DFT results

crystal	symmetry	case	method	remark	result
rhombohedral AgOsS₃	#161	+2% biaxial strain in the (0001) plane	PBE	-	strain perpendicular to the (0001) plane -3.525 %
tetragonal AlGaP₂	#115	+1.5% uniaxial strain along [100]	PBEsol	-	lattice constant c 5.413 angstrom; density 3.223 g cm⁻³; average nearest-neighbor distance ⟨dNN⟩ 2.363 angstrom; d_min(P–first shell) 2.362 angstrom; distance from P to its farthest first-shell neighbor 2.374 angstrom; mean transverse strain ε_trans -0.367 %
W3S4Se2	-	sheet, -1.5% uniaxial strain along a shortest lattice vector	PBEsol	doubtful	E_vac − E_VBM 5.23 eV
GaAl2Sb3	P3m1	-	PBEsol	-	frequency of the lowest Γ-point optical mode (negative values denote imaginary frequencies) 42.80 cm-1
orthorhombic Co₂TaTiSi₂	#31	+0.5% uniaxial strain along [001]	PBEsol	-	atomic volume 12.8 Å³ per atom
orthorhombic SnMg₅O₆	#65	at 5 GPa	r2SCAN	-	a-axis lattice constant 4.425 angstrom; cell length b 12.97 angstrom; lattice constant c 4.390 angstrom; density 4.433 g cm⁻³; average nearest-neighbor distance ⟨dNN⟩ 2.087 angstrom; avg. NN distance at the Sn site (6 neighbors) 2.255 angstrom
rhombohedral GeBiTe₂	#166	P2/m order with 50% unlike pairs	PBE	-	near-Fermi-level density of states (DOS, window half-width ≈ 0.4 eV) 0.506 states/eV per atom; total-energy difference E − E(ordered R3̄m) 0.018 meV/atom
InGaAs2	Cm	-	PBE	-	atomic volume 26.7 Å³ per atom